## Li4Cu3Mn3Sn2O16 (Cm)
r2SCAN+U results
magnetic moment: 0.21 μB/atom

## Ca3Ga11 (Immm)
r²SCAN results
magnetic moment: 0.00 μB/atom